RPBE predicts that an O vacancy near the interface of orthorhombic HfO2(100) on amorphous SiO2 (3.0 Å into the orthorhombic HfO2 from interface 1, total charge 0, reaction: among the atoms of the O vacancy + H2, a step that breaks Hf-H and forms Hf-H and Hf-H) (remark: one path at one site in one model; not checked against measurements) has an EFS relative to neutral site + H2(g) of -0.50 eV.